Computed values

Q: What does r2SCAN on HSE06 geometries give for Zn on C's site in C (Fd-3m) (charge -1, spin 1/2, about C3v symmetry, nucleus: C with 4 C at 1.53 to 1.54 Å, 3.73 Å from the atom with the most spin, mean of 3 alike) (remark: in a test radical the isotropic part was over 25% off the all-electron value)?
A: The ¹³C isotropic hyperfine parameter a_iso is 5.23 MHz and the b(¹³C) (where A∥ = a + 2b) is 1.20 MHz.

Q: What does hybrid DFT (HSE06) give for F on C's site next to Ge on Si's site in 4H-SiC (P63mc) (4H polytype, charge 0, spin 1/2, on the hexagonal site of Si and the quasi-cubic site of C, about C1 symmetry, nucleus: C with 4 Si at 1.87 to 1.90 Å, 4.41 Å from the atom with the most spin)?
A: The ¹³C isotropic hyperfine parameter a_iso is 30.3 MHz, the b(¹³C) (where A∥ = a + 2b) is 1.56 MHz, the spin-up minus spin-down electron count in the atom's Voronoi cell is 0.018 electrons, the PAW-sphere s spin population of the atom is 0.004 electrons and the spin-up minus spin-down p occupation in the atom's PAW sphere is 0.008 electrons.